Simulation summary

AgBr6Ca2Na (space group R3, rhombohedral), Mg_Ca center (site 1 of 2), 1/6 substitution by HSE06 (remark: doubtful: it includes the strain energy of another functional's geometry) -> ΔE_sub 2.0 eV
Pd3In7 (space group Im-3m), Au substituting for Pd, 1 in 12 by r2SCAN (remark: doubtful) -> ΔE_sub 0.7 eV
HfMoN6Nb4 (space group R3, rhombohedral), W_Hf center, 1/4 substitution by BEEF-vdW (remark: doubtful: it includes the strain energy of another functional's geometry) -> ΔE_sub 3.6 eV
kesterite-type Cu2Se4SnZn, P_Sn center, 1/4 substitution by OFR2 (remark: doubtful: it includes the strain energy of another functional's geometry) -> ΔE_sub 1.7 eV
chalcopyrite AgGaSe2 (space group I-42d, tetragonal), I_Se center, 1/16 substitution by LDA (remark: doubtful: it includes the strain energy of another functional's geometry) -> ΔE_sub 0.9 eV
AlGaTi (space group I41/amd, tetragonal), Nb_Ti center, 1/8 substitution by PBEsol -> ΔE_sub 0.4 eV
Ca2ScAg3 (space group P4/mmm), Cd substituting for Ag (14-fold site), 1 in 12 by MS-PBEl (remark: doubtful: it includes the strain energy of another functional's geometry) -> ΔE_sub 0.0 eV
P3RbZn4 (space group R-3m, rhombohedral), Te_P center (4-fold site), 1/12 substitution by PET-OMat-S (machine-learned potential) -> ΔE_sub 0.1 eV
Cd5HgO6 (space group C2/m, monoclinic), Au_Cd center (site 2 of 3), 1/15 substitution by r2SCAN -> ΔE_sub 3.3 eV
Ca6GePd2 (space group P31m, trigonal), Pt_Pd center, 1/6 substitution by r2SCAN+SOC (remark: doubtful: it includes the strain energy of another functional's geometry) -> ΔE_sub -0.7 eV
CaGe2Pd4 (space group P42/mnm, tetragonal), Ag_Pd center, 1/16 substitution by PET-OMat-S (machine-learned potential) -> ΔE_sub 0.9 eV
Ni2Ti3Zr2 (space group C2/m, monoclinic), Ag_Ni center, 1/8 substitution by HSE06 (remark: doubtful: it includes the strain energy of another functional's geometry) -> ΔE_sub 1.7 eV
MoCo3Si4 (space group R3), Ga substituting for Si (next to 6 Co, 1 Mo and 6 Si), 1 in 16 by r2SCAN+SOC (remark: doubtful: it includes the strain energy of another functional's geometry) -> ΔE_sub 0.6 eV
Mn3GeC (space group R-3m), Al substituting for Ge, 1 in 7 by PET-OMat-S (machine-learned potential) -> ΔE_sub -0.8 eV
MoAl5 (space group P6322), Cu substituting for Mo, 1 in 8 by r2SCAN (remark: doubtful) -> ΔE_sub 2.2 eV
wurtzite CdS (space group P63mc), Lu substituting for Cd, 1 in 18 by PET-OMAD-S (machine-learned potential) -> ΔE_sub -2.1 eV